triclinic CsBH2F2 [P1, #1]; hybrid DFT (HSE06); relative energy vs. Imm2 ordering: -21.26 meV/atom
monoclinic Ag2GeS3 [Cm, #8]; WC (remark: doubtful: it includes the strain energy of another functional's geometry); relative energy vs. Imm2 ordering: 99.08 meV/atom